DFT results

| compound | case | theory | remark | energy relative to the polar form [meV per 4-atom cell] |
|---|---|---|---|---|
| an SnS-type monolayer of SnSe | in a form with no polar shift, on the polar form's lattice | r²SCAN+rVV10 | not checked against measurements | 77.41 |